DFT results

Q: What does PBE0-D3(BJ)//ωB97X-D3(BJ) give for the gas-phase dissociative ionization e⁻ + ZrCl3(StBu) → ZrCl3⁺ + StBu + 2 e⁻ (remark: not checked against measurements)?
A: The thermodynamic threshold energy at 0 K is 11.43 eV.

Task: estimate the PBE0-D3(BJ)//ωB97X-D3(BJ) result for the gas-phase dissociative ionization e⁻ + GaMe(OiPr) → GaMe + OiPr⁺ (rearranged) + 2 e⁻ (remark: not checked against measurements).
Answer: thermodynamic threshold energy at 0 K 7.96 eV

Task: estimate the B2GP-PLYP-D3(BJ)//ωB97X-D3(BJ) result for electron-attachment-induced dissociation of gaseous BaO into O⁻ and a neutral barium atom (remark: not checked against measurements).
Answer: thermodynamic threshold energy at 0 K 4.17 eV

Task: estimate the r2SCAN-D4//ωB97X-D3(BJ) result for the ionizing electron–Zr(SH) collision yielding SH⁺ + Zr + 2e in the gas phase (remark: not checked against measurements; a ground state's spin is unsure; an atom's spin-orbit lowering may be too small; the neutral has a lower form).
Answer: thermodynamic threshold energy at 0 K 14.25 eV

Q: What does r2SCAN-D4//ωB97X-D3(BJ) give for the gas-phase dissociative electron attachment e⁻ + GaMe2(OiPr) → GaMe2 + OiPr⁻ (remark: not checked against measurements)?
A: The thermodynamic threshold energy at 0 K is 2.27 eV.

Task: estimate the CCSD(T)//ωB97X-D3(BJ) result for the gas-phase ion-pair formation e⁻ + TiMeF3 → TiF3⁻ + CH3⁺ + e⁻ (remark: not checked against measurements; spin-contaminated).
Answer: thermodynamic threshold energy at 0 K 11.34 eV

Q: What does B2GP-PLYP-D3(BJ)//ωB97X-D3(BJ) give for the gas-phase dissociative electron attachment e⁻ + SiMe(OSiH3) → Si(OSiH3)⁻ + CH3 (remark: not checked against measurements)?
A: The thermodynamic threshold energy at 0 K is 2.39 eV.

Q: What does B2GP-PLYP-D3(BJ)//ωB97X-D3(BJ) give for Br⁻ production by DEA to gas-phase SiF2Br with SiF2 as the neutral fragment (remark: not checked against measurements)?
A: The thermodynamic threshold energy at 0 K is -1.30 eV.

Q: What does r2SCAN-D4//ωB97X-D3(BJ) give for the gas-phase dissociative ionization e⁻ + InCl(NMe2) → In(NMe2) + Cl⁺ + 2 e⁻ (remark: not checked against measurements)?
A: The thermodynamic threshold energy at 0 K is 15.67 eV.

Task: estimate the ωB97M-V//ωB97X-D3(BJ) result for the gas-phase dissociative ionization e⁻ + B(vinyl)2 → B(vinyl) + C2H3⁺ + 2 e⁻ (remark: not checked against measurements).
Answer: thermodynamic threshold energy at 0 K 12.48 eV

Task: estimate the B2GP-PLYP-D3(BJ)//ωB97X-D3(BJ) result for the process RuBr(g) + e⁻ → Ru⁺(g) + Br(g) + 2e⁻ (remark: not checked against measurements; includes a large, rough spin-orbit shift; an atom's spin-orbit lowering may be too small).
Answer: thermodynamic threshold energy at 0 K 10.39 eV

Task: estimate the PBE0-D3(BJ)//ωB97X-D3(BJ) result for the reaction Ru(C6H6)2(g) + e⁻ → Ru(C6H6)⁻(g) + C6H6⁺(g) + e⁻ (remark: not checked against measurements).
Answer: thermodynamic threshold energy at 0 K 10.51 eV

Q: What does PBE0-D3(BJ)//ωB97X-D3(BJ) give for the O-loss channel forming RuOBr2⁻ in DEA to gaseous RuO2Br2 (remark: not checked against measurements)?
A: The thermodynamic threshold energy at 0 K is 0.73 eV.

Task: estimate the CCSD(T)//ωB97X-D3(BJ) result for the gas-phase dissociative ionization e⁻ + GeH3(OiPr) → GeH3 + OiPr⁺ (rearranged) + 2 e⁻ (remark: not checked against measurements).
Answer: thermodynamic threshold energy at 0 K 9.51 eV

Q: What does CCSD(T)//ωB97X-D3(BJ) give for the appearance of F⁺ from gaseous LaF3 under electron impact (co-products: LaF2 + 2 e⁻) (remark: not checked against measurements)?
A: The thermodynamic threshold energy at 0 K is 23.99 eV.

Q: What does PBE0-D3(BJ)//ωB97X-D3(BJ) give for the gas-phase dissociative electron attachment e⁻ + BHF2 → BHF⁻ + F (remark: not checked against measurements)?
A: The thermodynamic threshold energy at 0 K is 7.05 eV.